Relaxed structures from a DFT study of W substituting for Al at the coincidence interface of RuAl(110) with Ti-terminated TiN(111)

They can include metastable forms and reference structures, such as a clean host or a free molecule. Learned potentials proposed many of the starting structures, and made any amorphous part.

A periodic cell (Al77N63Ru78Ti84W), relaxed in r2SCAN with the first 68 atoms held:
303
Lattice="-2.9827 8.4365 0 -17.8964 -4.2182 0 0.049 0.2962 22.4024" pbc="T T T"
N -12.57 -0.913 18.349
N -15.535 -0.338 18.343
N -14.607 4.693 18.337
N -14.542 -3.151 18.364
N -17.485 -2.55 18.403
N -9.612 -1.518 18.416
N -18.515 0.248 18.357
N -7.617 0.705 18.439
N -10.617 1.309 18.4
N -13.598 1.882 18.378
N -16.556 2.457 18.387
N -19.497 3.048 18.406
N -8.658 3.514 18.415
N -11.647 4.104 18.364
N -3.623 5.074 18.389
N -6.622 5.694 18.447
N -4.571 7.875 18.431
N -4.587 0.071 18.464
N -2.596 2.283 18.455
N -5.631 2.909 18.454
N -9.627 6.313 18.472
Ti -12.896 -2.577 19.523
Ti -15.791 -1.997 19.533
Ti -11.995 2.434 19.497
Ti -0.883 2.808 19.515
Ti -14.958 3.036 19.514
Ti -12.997 5.222 19.54
Ti -4.922 6.165 19.546
Ti -7.98 -0.923 19.558
Ti -10.929 -0.317 19.562
Ti -13.887 0.222 19.587
Ti -2.849 0.608 19.623
Ti -16.855 0.752 19.596
Ti -5.904 1.201 19.615
Ti -8.972 1.828 19.593
Ti -3.946 3.429 19.582
Ti -17.883 3.623 19.553
Ti -7.011 4.033 19.61
Ti -10.038 4.619 19.611
Ti -1.94 5.539 19.564
Ti -7.95 6.827 19.589
Ti -2.895 8.449 19.572
Ru -15.34 4.634 21.64
Ru -18.453 4.808 21.649
Ru -12.335 0.42 21.672
Ru -9.36 0.365 21.673
Ru -15.378 0.53 21.69
Ru -18.414 0.641 21.697
Ru -0.652 0.641 21.748
Ru -12.19 4.625 21.726
Ru -3.452 4.836 21.716
Ru -6.486 0.363 21.788
Ru -9.165 4.659 21.817
Ru -6.302 4.822 21.774
Al -10.859 -1.746 21.929
Al -13.932 -1.593 21.899
Al -17.003 -1.483 21.92
Ru -3.638 0.549 21.852
Al -13.752 2.548 21.922
Al -10.732 2.527 21.921
Al -16.845 2.63 21.941
Al -7.798 2.546 21.99
Al -4.996 2.647 22.024
Al -2.088 2.718 21.974
Al -19.919 2.755 21.967
Al -10.791 6.669 22.092
Al -4.99 6.977 22.1
Al -7.888 6.814 22.215
Al -16.956 -3.95 1.533
Ru -15.449 -1.879 1.534
Ru -12.431 -1.933 1.517
Al -16.936 0.247 1.506
Al -13.913 0.19 1.491
Al -10.912 0.16 1.51
Ru -15.401 2.309 1.541
Al -16.92 4.435 1.487
Al -13.892 4.383 1.505
Al -2.033 4.485 1.542
Ru -9.432 -1.959 1.594
Ru -18.444 -1.839 1.586
Al -7.957 0.177 1.608
Al -2.045 0.271 1.621
Ru -12.387 2.276 1.555
Ru -9.417 2.281 1.599
Ru -6.464 2.311 1.644
Ru -18.428 2.363 1.56
Ru -3.512 2.357 1.633
Al -10.888 4.368 1.605
Al -4.967 4.452 1.622
Ru -3.508 6.601 1.639
Al -5.017 0.219 1.677
Al -7.903 4.406 1.666
Ru -9.441 6.494 1.728
Ru -6.455 6.567 1.73
Al -13.927 -1.901 3.643
Ru -18.422 0.226 3.643
Ru -15.427 0.21 3.606
Ru -12.428 0.203 3.612
Ru -18.407 4.44 3.632
Ru -15.423 4.417 3.616
Al -16.923 -1.889 3.678
Al -10.965 -1.912 3.651
Ru -9.452 0.191 3.678
Ru -3.49 0.229 3.749
Ru -0.512 0.232 3.694
Al -19.897 2.337 3.723
Al -16.922 2.322 3.658
Al -13.921 2.312 3.658
Al -10.928 2.311 3.708
Al -2.01 2.334 3.74
Ru -12.437 4.417 3.671
Ru -9.441 4.423 3.74
Ru -3.489 4.447 3.709
Ru -6.475 0.198 3.75
Al -7.958 2.315 3.762
Al -4.983 2.325 3.78
Ru -6.454 4.429 3.752
Al -10.96 6.526 3.758
Al -7.932 6.539 3.803
Al -4.968 6.551 3.808
Al -16.927 0.198 5.702
Al -13.932 0.213 5.679
Al -10.95 0.238 5.727
Al -16.908 4.426 5.735
Al -13.948 4.433 5.746
Ru -18.397 -1.92 5.82
Ru -15.415 -1.911 5.758
Ru -12.426 -1.89 5.76
Ru -9.47 -1.877 5.825
Al -7.971 0.243 5.812
Al -1.989 0.2 5.837
Ru -18.402 2.303 5.803
Ru -15.441 2.315 5.757
Ru -12.456 2.347 5.784
Al -19.88 4.417 5.772
Al -10.965 4.437 5.801
Al -1.994 4.413 5.79
Al -4.968 0.223 5.861
Ru -9.462 2.346 5.861
Ru -6.47 2.323 5.9
Ru -3.48 2.313 5.878
Al -7.964 4.434 5.855
Al -4.973 4.427 5.855
Ru -6.474 6.539 5.902
Ru -3.469 6.524 5.868
Ru -9.46 6.558 5.878
Al -13.891 -1.908 7.832
Ru -15.437 0.174 7.774
Ru -12.447 0.259 7.785
Al -14.009 2.322 7.847
Al -16.865 -1.962 7.891
Al -10.975 -1.856 7.904
Ru -18.382 0.147 7.876
Ru -0.467 0.152 7.926
Ru -9.484 0.281 7.912
Al -16.923 2.293 7.891
Al -11.03 2.396 7.915
Ru -18.377 4.392 7.88
Ru -15.421 4.434 7.871
Ru -12.488 4.478 7.924
W -10.979 6.596 7.944
Ru -6.473 0.245 7.989
Ru -3.469 0.193 7.984
Al -19.856 2.269 7.971
Al -4.951 2.337 8.024
Al -1.956 2.264 7.98
Al -7.98 2.357 8.01
Ru -6.497 4.44 7.975
Ru -3.461 4.397 7.955
Ru -9.507 4.473 7.974
Al -4.957 6.505 8.007
Al -7.964 6.555 8.02
Al -13.959 0.227 9.701
Al -16.855 0.063 9.82
Al -11.062 0.383 9.834
Al -19.753 4.325 9.94
Al -16.846 4.397 9.89
Al -14.056 4.498 9.943
Al -1.857 0.089 9.995
Al -4.919 0.198 10.031
Al -8 0.352 9.999
Al -1.921 4.29 9.951
Al -5.001 4.416 9.976
Al -11.123 4.508 10.024
Al -8.076 4.486 10.008
Ru -15.218 -1.945 10.062
Ru -12.366 -1.752 10.129
Ru -15.542 2.22 10.146
Ru -12.685 2.39 10.092
Ru -18.21 -2.037 10.167
Ru -9.508 -1.757 10.198
Ru -18.389 2.209 10.199
Ru -9.654 2.415 10.173
Ru -3.428 6.401 10.22
Ru -6.468 6.514 10.233
Ru -9.504 6.611 10.225
Ru -3.389 2.24 10.269
Ru -6.496 2.399 10.266
Ti -12.947 -2.586 12.301
Ti -16.005 -1.991 12.293
Ti -13.886 0.226 12.325
Ti -11.794 2.436 12.3
Ti -1.043 2.826 12.344
Ti -14.827 3.018 12.31
Ti -17.892 3.626 12.333
Ti -12.863 5.218 12.333
Ti -4.98 6.302 12.324
Ti -7.937 6.834 12.349
Ti -7.917 -1.064 12.36
Ti -10.873 -0.453 12.364
Ti -3.06 0.618 12.384
Ti -16.914 0.891 12.369
Ti -5.954 1.196 12.391
Ti -8.835 1.835 12.372
Ti -3.95 3.434 12.364
Ti -6.877 4.022 12.409
Ti -9.839 4.623 12.425
Ti -2 5.736 12.351
Ti -3.058 8.465 12.401
N -12.208 0.742 13.442
N -11.236 -2.086 13.477
N -14.265 -1.453 13.451
N -17.265 -0.82 13.485
N -9.239 0.136 13.496
N -1.368 1.17 13.514
N -15.213 1.359 13.47
N -18.213 1.981 13.527
N -10.187 2.949 13.548
N -13.177 3.537 13.499
N -2.337 4.009 13.509
N -16.206 4.145 13.462
N -5.278 4.597 13.531
N -19.241 4.772 13.461
N -8.235 5.174 13.543
N -11.218 5.745 13.515
N -6.283 -0.468 13.567
N -4.309 1.771 13.553
N -7.227 2.363 13.577
N -3.321 6.808 13.56
N -6.302 7.393 13.576
Ti -14.586 -3.135 14.644
Ti -17.563 -2.521 14.688
Ti -9.571 -1.547 14.702
Ti -12.572 -0.934 14.675
Ti -15.571 -0.322 14.669
Ti -18.567 0.301 14.702
Ti -7.611 0.676 14.744
Ti -10.565 1.275 14.692
Ti -13.538 1.863 14.657
Ti -2.641 2.298 14.723
Ti -16.533 2.49 14.679
Ti -19.524 3.115 14.708
Ti -11.563 4.094 14.727
Ti -14.566 4.7 14.674
Ti -3.638 5.134 14.719
Ti -6.612 5.709 14.732
Ti -9.576 6.295 14.735
Ti -4.632 7.931 14.749
Ti -4.642 0.086 14.772
Ti -5.604 2.893 14.761
Ti -8.571 3.499 14.767
N -12.906 -2.606 15.908
N -15.882 -2.005 15.922
N -10.92 -0.391 15.934
N -13.901 0.206 15.909
N -16.879 0.806 15.928
N -11.91 2.412 15.934
N -14.893 3.012 15.916
N -17.873 3.625 15.932
N -12.909 5.235 15.936
N -7.933 -0.99 15.98
N -2.97 0.624 15.994
N -5.948 1.225 16.009
N -8.927 1.82 15.979
N -0.976 2.823 15.956
N -3.962 3.43 15.984
N -6.941 4.041 16.001
N -9.924 4.641 15.983
N -1.969 5.637 15.958
N -4.955 6.249 15.99
N -7.934 6.849 16.008
N -2.963 8.452 15.96
Ti -14.213 -1.466 17.145
Ti -11.24 -2.057 17.172
Ti -17.205 -0.876 17.168
Ti -6.281 -0.45 17.242
Ti -9.281 0.164 17.215
Ti -12.26 0.758 17.183
Ti -1.291 1.14 17.229
Ti -15.221 1.345 17.19
Ti -18.197 1.922 17.198
Ti -7.27 2.356 17.242
Ti -10.272 2.962 17.191
Ti -13.265 3.557 17.15
Ti -2.312 3.941 17.208
Ti -16.231 4.162 17.155
Ti -5.303 4.565 17.239
Ti -19.193 4.759 17.194
Ti -11.268 5.78 17.225
Ti -3.269 6.755 17.214
Ti -6.264 7.378 17.249
Ti -4.268 1.754 17.272
Ti -8.296 5.193 17.26

A periodic cell (Al77N63Ru78Ti84W), relaxed in r2SCAN with the first 68 atoms held:
303
Lattice="-2.9827 8.4365 0 -17.8964 -4.2182 0 0.049 0.2962 22.4024" pbc="T T T"
N -12.57 -0.913 18.349
N -15.535 -0.338 18.343
N -14.607 4.693 18.337
N -14.542 -3.151 18.364
N -17.485 -2.55 18.403
N -9.612 -1.518 18.416
N -18.515 0.248 18.357
N -7.617 0.705 18.439
N -10.617 1.309 18.4
N -13.598 1.882 18.378
N -16.556 2.457 18.387
N -19.497 3.048 18.406
N -8.658 3.514 18.415
N -11.647 4.104 18.364
N -3.623 5.074 18.389
N -6.622 5.694 18.447
N -4.571 7.875 18.431
N -4.587 0.071 18.464
N -2.596 2.283 18.455
N -5.631 2.909 18.454
N -9.627 6.313 18.472
Ti -12.896 -2.577 19.523
Ti -15.791 -1.997 19.533
Ti -11.995 2.434 19.497
Ti -0.883 2.808 19.515
Ti -14.958 3.036 19.514
Ti -12.997 5.222 19.54
Ti -4.922 6.165 19.546
Ti -7.98 -0.923 19.558
Ti -10.929 -0.317 19.562
Ti -13.887 0.222 19.587
Ti -2.849 0.608 19.623
Ti -16.855 0.752 19.596
Ti -5.904 1.201 19.615
Ti -8.972 1.828 19.593
Ti -3.946 3.429 19.582
Ti -17.883 3.623 19.553
Ti -7.011 4.033 19.61
Ti -10.038 4.619 19.611
Ti -1.94 5.539 19.564
Ti -7.95 6.827 19.589
Ti -2.895 8.449 19.572
Ru -15.34 4.634 21.64
Ru -18.453 4.808 21.649
Ru -12.335 0.42 21.672
Ru -9.36 0.365 21.673
Ru -15.378 0.53 21.69
Ru -18.414 0.641 21.697
Ru -0.652 0.641 21.748
Ru -12.19 4.625 21.726
Ru -3.452 4.836 21.716
Ru -6.486 0.363 21.788
Ru -9.165 4.659 21.817
Ru -6.302 4.822 21.774
Al -10.859 -1.746 21.929
Al -13.932 -1.593 21.899
Al -17.003 -1.483 21.92
Ru -3.638 0.549 21.852
Al -13.752 2.548 21.922
Al -10.732 2.527 21.921
Al -16.845 2.63 21.941
Al -7.798 2.546 21.99
Al -4.996 2.647 22.024
Al -2.088 2.718 21.974
Al -19.919 2.755 21.967
Al -10.791 6.669 22.092
Al -4.99 6.977 22.1
Al -7.888 6.814 22.215
Al -16.953 -3.948 1.533
Ru -15.446 -1.877 1.534
Ru -12.423 -1.932 1.526
Al -16.934 0.249 1.507
Al -13.909 0.19 1.491
Al -10.908 0.161 1.51
Ru -15.398 2.311 1.542
Ru -12.39 2.276 1.546
Al -16.915 4.438 1.488
Al -13.891 4.385 1.504
Al -2.029 4.488 1.541
Ru -9.429 -1.957 1.602
Ru -18.442 -1.837 1.587
Al -7.957 0.179 1.607
Al -2.043 0.27 1.624
Ru -9.415 2.283 1.592
Ru -6.462 2.315 1.638
Ru -18.424 2.366 1.56
Ru -3.504 2.358 1.623
Al -10.886 4.371 1.6
Al -4.965 4.455 1.621
Ru -3.507 6.604 1.637
Al -5.015 0.221 1.679
Al -7.902 4.409 1.668
Ru -9.441 6.498 1.734
Ru -6.459 6.568 1.739
Al -13.922 -1.9 3.644
Ru -18.417 0.23 3.645
Ru -15.421 0.214 3.607
Ru -12.423 0.197 3.613
Ru -18.402 4.445 3.632
Ru -15.412 4.424 3.62
Al -16.919 -1.885 3.679
Al -10.935 -1.905 3.684
Ru -9.444 0.209 3.68
Ru -0.507 0.237 3.694
Al -19.89 2.344 3.721
Al -16.914 2.328 3.659
Al -13.914 2.313 3.657
Al -10.947 2.311 3.673
Al -7.954 2.32 3.741
Al -4.954 2.334 3.745
Al -2.008 2.337 3.74
Ru -12.433 4.417 3.664
Ru -9.445 4.415 3.737
Ru -3.48 4.456 3.706
Ru -6.473 0.219 3.753
Ru -3.489 0.227 3.752
Ru -6.451 4.431 3.755
Al -10.953 6.532 3.781
Al -7.958 6.546 3.836
Al -4.963 6.556 3.809
Al -16.919 0.203 5.704
Al -13.922 0.221 5.679
Al -10.938 0.229 5.732
Al -16.904 4.428 5.733
Ru -18.39 -1.913 5.819
Ru -15.406 -1.904 5.759
Ru -12.428 -1.887 5.764
Ru -9.464 -1.864 5.845
Al -7.968 0.225 5.825
Al -1.982 0.21 5.837
Ru -18.396 2.308 5.803
Ru -15.428 2.322 5.759
Ru -12.433 2.345 5.775
Ru -9.464 2.355 5.833
Al -19.872 4.425 5.771
Al -13.929 4.442 5.754
Al -4.954 4.438 5.846
Al -1.992 4.416 5.793
Al -10.971 4.464 5.804
Al -7.966 4.464 5.837
Al -4.969 0.212 5.869
Ru -6.464 2.336 5.878
Ru -3.488 2.316 5.875
Ru -6.455 6.538 5.91
Ru -3.458 6.533 5.865
Ru -9.463 6.562 5.911
Al -13.883 -1.9 7.835
Ru -15.42 0.189 7.773
Ru -12.435 0.262 7.784
Al -13.979 2.35 7.846
Al -16.852 -1.945 7.889
Al -10.964 -1.876 7.91
Ru -18.376 0.157 7.875
Ru -0.451 0.17 7.928
Ru -9.48 0.285 7.932
Al -16.917 2.3 7.891
Al -11.014 2.394 7.917
W -7.983 2.381 7.945
Ru -18.372 4.401 7.88
Ru -15.423 4.437 7.869
Ru -12.463 4.482 7.919
Ru -6.475 0.249 7.997
Ru -3.456 0.198 7.984
Al -19.852 2.274 7.97
Al -4.948 2.316 8.021
Al -1.949 2.274 7.977
Ru -6.477 4.45 7.979
Ru -3.465 4.398 7.955
Ru -9.497 4.485 7.962
Al -4.926 6.534 8.006
Al -10.994 6.611 8.006
Al -7.956 6.562 8.021
Al -13.945 0.241 9.699
Al -16.842 0.076 9.816
Al -11.06 0.389 9.845
Al -19.743 4.338 9.944
Al -1.917 4.298 9.947
Al -16.84 4.404 9.893
Al -14.038 4.508 9.926
Al -1.847 0.106 9.997
Al -4.905 0.205 10.03
Al -7.986 0.362 10.017
Al -4.977 4.426 9.988
Al -11.11 4.536 10.008
Al -8.085 4.515 10.016
Ru -15.211 -1.932 10.063
Ru -12.368 -1.75 10.129
Ru -15.532 2.229 10.141
Ru -12.67 2.399 10.101
Ru -18.199 -2.021 10.167
Ru -9.496 -1.738 10.236
Ru -18.382 2.215 10.2
Ru -9.645 2.435 10.177
Ru -6.483 2.421 10.249
Ru -3.417 6.418 10.22
Ru -6.45 6.517 10.22
Ru -9.495 6.64 10.229
Ru -3.386 2.248 10.269
Ti -12.953 -2.586 12.301
Ti -16.008 -1.991 12.292
Ti -13.888 0.227 12.325
Ti -11.804 2.432 12.313
Ti -1.046 2.823 12.344
Ti -14.828 3.02 12.306
Ti -17.894 3.626 12.334
Ti -12.869 5.222 12.327
Ti -4.983 6.303 12.322
Ti -7.952 6.828 12.33
Ti -7.925 -1.072 12.355
Ti -10.875 -0.462 12.364
Ti -3.065 0.612 12.385
Ti -16.918 0.89 12.368
Ti -5.963 1.185 12.393
Ti -8.842 1.825 12.384
Ti -3.956 3.428 12.371
Ti -6.875 4.017 12.408
Ti -9.845 4.615 12.425
Ti -2.002 5.734 12.352
Ti -3.059 8.465 12.402
N -12.213 0.738 13.446
N -11.239 -2.09 13.478
N -14.269 -1.453 13.452
N -17.267 -0.82 13.484
N -9.243 0.131 13.504
N -1.371 1.167 13.513
N -15.216 1.359 13.468
N -18.216 1.98 13.526
N -13.18 3.537 13.501
N -2.34 4.006 13.51
N -16.208 4.144 13.462
N -5.281 4.596 13.532
N -19.243 4.772 13.461
N -8.238 5.169 13.538
N -11.221 5.741 13.517
N -6.285 -0.473 13.567
N -4.314 1.765 13.553
N -7.231 2.359 13.575
N -10.19 2.946 13.551
N -3.323 6.806 13.56
N -6.304 7.39 13.573
Ti -14.589 -3.136 14.644
Ti -17.565 -2.522 14.687
Ti -9.573 -1.549 14.702
Ti -12.575 -0.934 14.675
Ti -15.574 -0.323 14.669
Ti -18.569 0.3 14.703
Ti -7.615 0.673 14.747
Ti -10.571 1.272 14.696
Ti -13.544 1.86 14.658
Ti -2.644 2.295 14.723
Ti -16.535 2.489 14.678
Ti -19.526 3.114 14.708
Ti -11.565 4.089 14.726
Ti -14.568 4.697 14.675
Ti -3.641 5.132 14.719
Ti -6.615 5.707 14.727
Ti -9.577 6.292 14.733
Ti -4.632 7.93 14.749
Ti -4.641 0.083 14.772
Ti -5.608 2.89 14.761
Ti -8.571 3.496 14.767
N -12.907 -2.607 15.909
N -15.884 -2.005 15.922
N -10.922 -0.394 15.936
N -13.903 0.205 15.91
N -16.881 0.806 15.928
N -11.913 2.412 15.936
N -14.895 3.011 15.916
N -17.874 3.624 15.932
N -12.91 5.233 15.938
N -7.934 -0.992 15.981
N -2.972 0.622 15.994
N -5.949 1.223 16.008
N -8.928 1.818 15.979
N -0.977 2.822 15.956
N -3.964 3.429 15.984
N -6.943 4.041 16.001
N -9.926 4.64 15.982
N -1.971 5.636 15.958
N -4.957 6.248 15.989
N -7.936 6.847 16.006
N -2.965 8.451 15.961
Ti -14.214 -1.466 17.145
Ti -13.266 3.556 17.15
Ti -11.241 -2.058 17.172
Ti -17.206 -0.876 17.168
Ti -6.282 -0.451 17.241
Ti -9.281 0.163 17.216
Ti -12.261 0.759 17.184
Ti -1.291 1.14 17.228
Ti -15.222 1.344 17.19
Ti -18.197 1.921 17.198
Ti -7.271 2.355 17.242
Ti -10.272 2.962 17.192
Ti -2.313 3.941 17.208
Ti -16.231 4.162 17.155
Ti -5.304 4.564 17.238
Ti -19.194 4.758 17.193
Ti -11.268 5.78 17.224
Ti -3.27 6.754 17.214
Ti -6.265 7.376 17.248
Ti -4.268 1.754 17.272
Ti -8.296 5.193 17.26

A periodic cell (Al77N63Ru78Ti84W), relaxed in r2SCAN with the first 68 atoms held:
303
Lattice="-2.9827 8.4365 0 -17.8964 -4.2182 0 0.049 0.2962 22.4024" pbc="T T T"
N -12.57 -0.913 18.349
N -15.535 -0.338 18.343
N -14.607 4.693 18.337
N -14.542 -3.151 18.364
N -17.485 -2.55 18.403
N -9.612 -1.518 18.416
N -18.515 0.248 18.357
N -7.617 0.705 18.439
N -10.617 1.309 18.4
N -13.598 1.882 18.378
N -16.556 2.457 18.387
N -19.497 3.048 18.406
N -8.658 3.514 18.415
N -11.647 4.104 18.364
N -3.623 5.074 18.389
N -6.622 5.694 18.447
N -4.571 7.875 18.431
N -4.587 0.071 18.464
N -2.596 2.283 18.455
N -5.631 2.909 18.454
N -9.627 6.313 18.472
Ti -12.896 -2.577 19.523
Ti -15.791 -1.997 19.533
Ti -11.995 2.434 19.497
Ti -0.883 2.808 19.515
Ti -14.958 3.036 19.514
Ti -12.997 5.222 19.54
Ti -4.922 6.165 19.546
Ti -7.98 -0.923 19.558
Ti -10.929 -0.317 19.562
Ti -13.887 0.222 19.587
Ti -2.849 0.608 19.623
Ti -16.855 0.752 19.596
Ti -5.904 1.201 19.615
Ti -8.972 1.828 19.593
Ti -3.946 3.429 19.582
Ti -17.883 3.623 19.553
Ti -7.011 4.033 19.61
Ti -10.038 4.619 19.611
Ti -1.94 5.539 19.564
Ti -7.95 6.827 19.589
Ti -2.895 8.449 19.572
Ru -15.34 4.634 21.64
Ru -18.453 4.808 21.649
Ru -12.335 0.42 21.672
Ru -9.36 0.365 21.673
Ru -15.378 0.53 21.69
Ru -18.414 0.641 21.697
Ru -0.652 0.641 21.748
Ru -12.19 4.625 21.726
Ru -3.452 4.836 21.716
Ru -6.486 0.363 21.788
Ru -9.165 4.659 21.817
Ru -6.302 4.822 21.774
Al -10.859 -1.746 21.929
Al -13.932 -1.593 21.899
Al -17.003 -1.483 21.92
Ru -3.638 0.549 21.852
Al -13.752 2.548 21.922
Al -10.732 2.527 21.921
Al -16.845 2.63 21.941
Al -7.798 2.546 21.99
Al -4.996 2.647 22.024
Al -2.088 2.718 21.974
Al -19.919 2.755 21.967
Al -10.791 6.669 22.092
Al -4.99 6.977 22.1
Al -7.888 6.814 22.215
Al -16.95 -3.955 1.54
Ru -15.443 -1.884 1.533
Ru -12.42 -1.937 1.525
Al -16.93 0.242 1.508
Al -13.903 0.184 1.491
Al -10.905 0.155 1.508
Ru -15.389 2.306 1.531
Al -16.914 4.433 1.489
Al -13.884 4.38 1.502
Al -2.028 4.481 1.55
Ru -9.425 -1.963 1.601
Ru -18.44 -1.844 1.587
Al -7.953 0.174 1.6
Al -2.043 0.267 1.627
Ru -12.381 2.271 1.554
Ru -9.412 2.277 1.599
Ru -6.46 2.311 1.645
Ru -18.421 2.359 1.553
Ru -3.508 2.356 1.632
Al -10.881 4.364 1.598
Al -4.964 4.453 1.622
Ru -3.506 6.598 1.631
Al -5.013 0.22 1.678
Al -7.901 4.403 1.661
Ru -9.439 6.492 1.734
Ru -6.465 6.565 1.729
Al -13.918 -1.91 3.644
Ru -15.411 0.2 3.605
Ru -12.413 0.193 3.614
Al -16.886 2.318 3.628
Ru -18.394 4.427 3.639
Ru -15.402 4.419 3.615
Al -16.915 -1.895 3.681
Al -10.929 -1.915 3.68
Ru -18.407 0.227 3.651
Ru -9.436 0.192 3.672
Ru -6.471 0.203 3.746
Ru -0.506 0.22 3.701
Al -19.886 2.333 3.702
Al -13.911 2.303 3.655
Al -10.919 2.304 3.704
Al -2 2.329 3.742
Ru -12.423 4.403 3.664
Ru -9.436 4.413 3.733
Ru -6.456 4.428 3.748
Ru -3.484 4.45 3.714
Ru -3.491 0.227 3.754
Al -7.949 2.311 3.76
Al -4.973 2.327 3.78
Al -10.949 6.523 3.779
Al -7.95 6.538 3.836
Al -4.985 6.55 3.774
Al -16.897 0.18 5.701
Al -13.921 0.204 5.679
Al -10.92 0.221 5.729
Al -16.885 4.42 5.73
Al -13.925 4.427 5.75
Ru -18.383 -1.925 5.836
Ru -15.392 -1.929 5.765
Ru -12.411 -1.896 5.761
Ru -9.452 -1.886 5.835
Al -7.959 0.223 5.827
Al -1.982 0.209 5.839
Ru -18.382 2.294 5.793
Ru -15.425 2.308 5.754
Ru -12.434 2.33 5.775
Ru -9.447 2.342 5.845
Al -19.868 4.418 5.771
Al -10.952 4.44 5.804
Al -4.976 4.417 5.846
Al -1.982 4.395 5.779
Ru -3.474 6.518 5.845
Al -4.971 0.214 5.872
Ru -6.47 2.325 5.891
Ru -3.479 2.316 5.888
Al -7.958 4.442 5.856
Ru -6.448 6.54 5.902
Ru -9.459 6.552 5.897
Al -13.853 -1.893 7.834
Ru -15.416 0.168 7.782
Ru -12.427 0.256 7.777
Al -13.971 2.336 7.844
Al -16.823 -1.977 7.895
Al -10.932 -1.865 7.908
Ru -18.357 0.138 7.882
Ru -0.447 0.153 7.95
Ru -9.461 0.273 7.906
W -19.85 2.254 7.909
Al -16.876 2.283 7.883
Al -10.988 2.383 7.911
Ru -18.35 4.38 7.894
Ru -15.415 4.434 7.869
Ru -12.46 4.466 7.909
Ru -6.475 0.236 7.989
Ru -3.443 0.193 7.986
Al -4.983 2.289 8.026
Al -1.958 2.274 7.985
Al -7.985 2.368 8.007
Ru -6.47 4.439 7.974
Ru -3.462 4.387 7.959
Ru -9.489 4.475 7.954
Al -4.96 6.509 8.007
Al -10.971 6.585 8.002
Al -7.967 6.559 8.02
Al -13.926 0.22 9.7
Al -16.814 0.046 9.837
Al -11.026 0.373 9.819
Al -16.805 4.388 9.911
Al -14.018 4.49 9.919
Al -1.858 0.105 10.014
Al -4.913 0.204 10.022
Al -7.988 0.357 9.986
Al -19.721 4.326 9.98
Al -1.904 4.293 9.964
Al -4.994 4.422 9.989
Al -11.097 4.516 9.991
Al -8.075 4.5 9.989
Ru -15.187 -1.962 10.061
Ru -12.344 -1.762 10.128
Ru -18.351 2.197 10.149
Ru -15.523 2.208 10.147
Ru -12.659 2.377 10.093
Ru -18.189 -2.033 10.157
Ru -9.48 -1.758 10.239
Ru -9.637 2.422 10.185
Ru -3.416 6.42 10.204
Ru -6.448 6.517 10.234
Ru -9.492 6.625 10.244
Ru -3.383 2.254 10.261
Ru -6.492 2.412 10.277
Ti -12.958 -2.575 12.305
Ti -16.016 -1.986 12.288
Ti -13.894 0.235 12.324
Ti -11.8 2.438 12.304
Ti -1.049 2.825 12.342
Ti -14.83 3.028 12.305
Ti -17.901 3.645 12.346
Ti -12.869 5.231 12.321
Ti -4.994 6.301 12.342
Ti -7.954 6.833 12.332
Ti -7.927 -1.065 12.352
Ti -10.88 -0.454 12.358
Ti -3.07 0.614 12.391
Ti -16.921 0.89 12.376
Ti -5.96 1.194 12.395
Ti -8.84 1.832 12.375
Ti -3.957 3.433 12.364
Ti -6.881 4.019 12.403
Ti -9.844 4.623 12.416
Ti -2.004 5.742 12.354
Ti -3.071 8.467 12.411
N -12.214 0.745 13.442
N -16.268 -3.656 13.465
N -11.24 -2.083 13.477
N -14.275 -1.445 13.452
N -17.271 -0.817 13.487
N -9.244 0.136 13.499
N -1.376 1.172 13.517
N -15.22 1.366 13.469
N -18.219 1.986 13.52
N -10.191 2.952 13.549
N -13.182 3.543 13.496
N -2.342 4.012 13.509
N -16.21 4.151 13.46
N -5.285 4.596 13.533
N -8.242 5.172 13.539
N -11.222 5.746 13.514
N -6.287 -0.47 13.568
N -4.316 1.77 13.554
N -7.232 2.362 13.578
N -3.326 6.807 13.562
N -6.306 7.392 13.578
Ti -14.591 -3.132 14.645
Ti -17.566 -2.517 14.687
Ti -9.576 -1.544 14.701
Ti -12.576 -0.928 14.675
Ti -15.576 -0.319 14.67
Ti -18.572 0.306 14.703
Ti -7.616 0.676 14.744
Ti -10.571 1.276 14.691
Ti -13.544 1.865 14.656
Ti -2.645 2.298 14.723
Ti -16.54 2.495 14.678
Ti -19.53 3.116 14.709
Ti -11.569 4.094 14.724
Ti -14.572 4.702 14.672
Ti -3.643 5.133 14.722
Ti -6.621 5.71 14.731
Ti -9.58 6.296 14.733
Ti -4.643 0.083 14.775
Ti -5.609 2.894 14.761
Ti -8.575 3.498 14.767
Ti -4.634 7.932 14.754
N -12.907 -2.604 15.908
N -15.886 -2.001 15.923
N -10.922 -0.39 15.934
N -13.904 0.209 15.91
N -16.882 0.809 15.928
N -11.913 2.414 15.933
N -14.896 3.015 15.915
N -17.876 3.628 15.932
N -12.911 5.235 15.936
N -7.935 -0.99 15.981
N -2.974 0.625 15.995
N -5.951 1.225 16.008
N -8.93 1.82 15.979
N -0.979 2.825 15.956
N -3.965 3.431 15.985
N -6.945 4.041 16.001
N -9.927 4.641 15.981
N -1.972 5.638 15.959
N -4.959 6.249 15.991
N -7.938 6.848 16.008
N -2.966 8.454 15.963
Ti -14.215 -1.465 17.145
Ti -13.267 3.558 17.149
Ti -11.242 -2.057 17.171
Ti -17.207 -0.874 17.168
Ti -6.283 -0.45 17.241
Ti -9.282 0.164 17.214
Ti -12.261 0.76 17.183
Ti -1.292 1.141 17.229
Ti -15.223 1.346 17.189
Ti -18.198 1.922 17.199
Ti -7.271 2.356 17.242
Ti -10.274 2.963 17.19
Ti -2.313 3.941 17.209
Ti -16.231 4.163 17.155
Ti -5.305 4.565 17.239
Ti -19.195 4.76 17.194
Ti -11.269 5.78 17.224
Ti -3.27 6.755 17.215
Ti -6.266 7.378 17.249
Ti -4.268 1.755 17.272
Ti -8.297 5.193 17.26
